DFT results

According to PBEsol, the point defect Mn_Cu (next to 1 Au, 1 Cu and 6 Sn) in AuCu₃Sn₄ (P3̄m1, trigonal) (on 1 of 12 sublattice sites) has a lattice parameter a of 4.170 Å, a c-axis length of 10.26 Å, an average distance from the dopant site to its 8 nearest neighbors of 2.663 Å and a relative change in mean atomic volume of 0.026 %.

According to PBE, a (100)-oriented surface of Ag₃Sn (Pmmn, orthorhombic) (7.2-Å-thick slab) has a density of states N(E) averaged over approximately E_F ± 0.2 eV of 0.302 states/eV per atom.

At the PBE+D3(BJ) level, ordered WS₀.₇₅Se₁.₂₅ (P3m1, trigonal) shows a theoretical widest band gap in the vicinity of the Fermi level of 0.713 eV and a theoretical highest occupied to lowest unoccupied eigenvalue gap of 0.713 eV.

According to r²SCAN+D3(BJ), InAlPAs (P3m1) has a K_0 of 74 GPa.

At the PBEsol level, ReFe₃ (P6₃/mmc, hexagonal) shows a lattice parameter a of 5.028 Å, a c-axis length of 4.007 Å, a calculated density of 13.39 g/cm3, an average distance from each atom to its closest neighbor of 2.461 Å and a shortest interatomic distance of 2.450 Å.

At the LDA+U level, a two-dimensional (2D) nanosheet of ferric oxychloride (Pmmn, orthorhombic) (1 layer thick) (remark: not the ground state) shows a CBM depth below vacuum of 6.36 eV.

According to r2SCAN, chalcopyrite copper indium disulfide (I4̄2d, tetragonal) has a lattice parameter a of 5.523 Å and a c-axis length of 11.12 Å. Experiment gives it a = 5.52 Å (298 K).

According to WC, a two-dimensional (2D) nanosheet of CrNbSe₄ (Pmn2₁, orthorhombic) (1 layer thick) has a net magnetization of 0.41 μB per atom.

At the PBE level, the point defect V_S× in greenockite (cadmium(II) sulfide) (supercell of 36 atoms) shows an average outward relaxation of the first-neighbor shell around the defect of -0.260 Å and a largest atomic shift in the host crystal of 0.620 Å.

At the PBE level, the point defect Hᵢ× in Mg₃NP (Pnma, orthorhombic) (supercell of 40 atoms) shows a largest atomic shift in the host crystal of 0.476 Å.

According to PET-OMat-S (machine-learned potential), the (001) surface of NiCdSb4 (P21/c) (6.6 Å film) has a surface energy σ of 0.29 J/m2.

According to PBE, the point defect Zrᵢ× in HfZr₃Au₆In₆ (Fmm2, orthorhombic) (supercell of 32 atoms) has a density of states N(E) averaged over approximately E_F ± 0.4 eV of 0.584 states/eV per atom.